DFT results

1. cubic Ba3 In1 O1 in Pm3̄m: r2SCAN (remark: without LO-TO splitting) highest optical phonon frequency at Γ 155 cm⁻¹
2. monoclinic C1 N2 Ti6 Zr3 in C2/m, +2.4% biaxial strain in the (001) plane: r2SCAN cell length a 7.895 angstrom, b 8.779 angstrom, c-axis length 5.522 angstrom, crystallographic density Dx 5.228 g/cm³, average nearest-neighbour interatomic distance 2.141 angstrom, shortest C–X distance (X in the first shell) 2.096 angstrom